DFT results

Formula & Space group & Case & Functional & Remark & Result \\
\hline
hexagonal SrNi$_2$Ga$_9$ intermetallic & P6/mmm & In at the Ga position (2-fold site), substitution level 1/18 & r²SCAN & - & density of states within about 0.4 eV of the Fermi energy 0.325 states/eV per atom \\
cubic MnAl intermetallic & Pm$\bar{3}$m & Pt at the Mn position, 12.5% Pt doping & r2SCAN+rVV10 & - & density of states within about 0.4 eV of the Fermi energy 0.449 states/eV per atom; spin polarisation of the electronic states near the Fermi level -33.02 %; total magnetization of the cell 22.84 μ_B; maximum site-projected spin moment 3.534 μ_B \\
tetragonal TaFePt$_2$ intermetallic & I4/mmm & neutral Pt on the Fe site, 36-site supercell & OFR2 & - & density of states within about 0.4 eV of the Fermi energy 0.548 states/eV per atom; spin polarisation of the electronic states near the Fermi level -42.05 %; total magnetization of the cell 18.76 μ_B; maximum site-projected spin moment 2.482 μ_B \\
tetragonal Sr$_2$PtCd$_3$Al$_4$ intermetallic & P$\bar{4}$m2 & - & vdW-DF & doubtful & density of states within about 0.4 eV of the Fermi energy 0.431 states/eV per atom \\
tetragonal MnFe$_2$Ni$_3$ intermetallic & P4/mmm & Cu at the Ni position (site 3 of 4), 16.7% Cu doping & r²SCAN & - & density of states within about 0.4 eV of the Fermi energy 0.612 states/eV per atom; spin polarisation of the electronic states near the Fermi level -32.02 %; total magnetization of the cell 21.14 μ_B; maximum site-projected spin moment 3.425 μ_B \\
PtV$_2$Te$_6$ (platinum vanadium telluride) & - & Cl at the Te position (next to 1 Pt and 2 V) in a sheet, substitution level 1/18 & HSE06 & - & density of states within about 0.4 eV of the Fermi energy 0.251 states/eV per atom; spin polarisation of the electronic states near the Fermi level 6.74 %; total magnetization of the cell 10.01 μ_B; maximum site-projected spin moment 2.015 μ_B \\
tetragonal YScZn$_6$ intermetallic & P4/mmm & Li at the Zn position (next to 2 Sc, 2 Y and 10 Zn), substitution level 1/24 & r²SCAN & - & density of states within about 0.4 eV of the Fermi energy 0.271 states/eV per atom \\
Pd5Au4Ag2 & P-1 & - & PBEsol & - & density of states within about 0.4 eV of the Fermi energy 0.701 states/eV per atom \\